According to DFT (r2SCAN), intermetallic Mn4IrGa [P2_1/m] has an energy of formation of -0.31 eV/atom.

According to DFT (PBEsol), the (010) facet of cobalt silicide Co3Si [Cmcm] has a surface energy of 2.60 J/m2.

According to DFT (r2SCAN), the zinc molybdenum oxide Zn3MoO6 [Pban] has a calculated least direct gap of 2.23 eV.

According to DFT (r2SCAN), the gallium silicide GaSi [C222_1] has an energy of formation of 0.05 eV/atom.

According to DFT (PBEsol), the (170) facet of lutetium iron germanide LuFeGe2 [Cmcm] (without spin polarization) has a work function of 4.38 eV.

At the r2SCAN+rVV10 level, the zinc beryllium selenide Zn2BeSe3 [Cmc2_1] shows a calculated band gap of 2.70 eV.

According to r2SCAN+U, Li2VPO4F2 [Pnma] (remark: the magnetic order is undecided) has a largest atomic moment of 1.52 μB, a magnetisation of 0.23 T and a lead of parallel spins over the best other order of 0.0 meV per magnetic atom.

According to DFT (r2SCAN), arsenopyrite-type FeAsTe (element: Te) has a mean screening shift of Te 3d5/2 of 0.47 eV.

At the DFT (r2SCAN) level, In2SiO5 [Pnma] shows a net moment of 0.00 μB/atom.

At the r2SCAN+rVV10 level, SnSe7 [P-1] shows an energy of formation of -0.10 eV/atom.

At the r2SCAN+U level, Sc2ZnGeO6 [P2_1/m] shows a calculated band gap of 4.15 eV.

At the r2SCAN+U level, the calcium scandium gallium oxide CaScGaO4 [P2_1/c] (without spin polarization) shows an energy of formation of -3.08 eV/atom.

According to hybrid DFT (HSE06), WAlBaNaO6 [P6_3mc] has a calculated band gap of 3.86 eV.

At the r2SCAN+U level, Ni2PdO4 [Cmmm] shows a net moment of 0.00 μB/atom.

At the r2SCAN+U level, NaMnMoO4F [C2/c] shows an energy of formation of -2.28 eV/atom.

At the the RPA on a reaction (on r2SCAN's orbitals) level, CrB-type ScSi [Cmcm] (reaction: uptake_H2) shows an energy given off on taking up H2 by the RPA of 0.45 eV per molecule.